Simulation summary

MnMg3O4 (space group I4/mmm) / r2SCAN+U / magnetization M 0.00 μB per atom
PtCaSi (space group P213) / DFT-r2SCAN / crystal density 6.86 g/cm3 / energy relative to competing phases -33 meV atom⁻¹ / cohesive energy (E_coh) 5.21 eV/atom / density of states at the Fermi level 0.18 per eV per atom
(110) Al12Ga4LiAs16 surface (space group I-43m) / DFT-r2SCAN (remark: on the AlAs side of (110), N next to Al, H to As) / dissociation barrier of adsorbed NH3 (r2SCAN) 1.27 eV / TS energy for NH3 bond scission calculated with the r2SCAN meta-GGA -0.36 eV / adsorption energy ΔE_ads of NH3 dissociated into neighboring fragments, calculated with r2SCAN -0.51 eV
Ta2Se5 (space group P21/m) / r2SCAN+rVV10 / magnetization M 0.00 μB per atom
BiNiPd2Te3 (space group P3m1) / DFT-PBEsol / formation enthalpy -0.30 eV/atom
MoBi23As8Te24 (space group P1) / r2SCAN+rVV10 / volume per atom 33.0 Å³ per atom
(101) In14HfSb15 surface (space group I-4) / PET-MAD / E_ads(CH4, molecular) (MLIP energies and geometries) -0.12 eV
Al5LiSb5I (space group Pmn21) / r2SCAN+rVV10 / compression modulus 44 GPa